DFT results

cubic OsRhAl<sub>2</sub> in #225 by PBEsol → elastic constant C44 134.4 GPa, Poisson's ratio (Hill average) 0.263, longitudinal speed of sound in a polycrystal 6.098 km/s, transverse speed of sound in a polycrystal 3.457 km/s, elastic Debye temperature 482.6 K
hexagonal WS<sub>2</sub> (tungsten disulfide) in #194, -2.4% biaxial strain in the (0001) plane by GFN1-xTB (tight binding) → energy relative to the unstrained cell 15.46 meV/atom, mean in-plane stress, positive in tension -6.302 GPa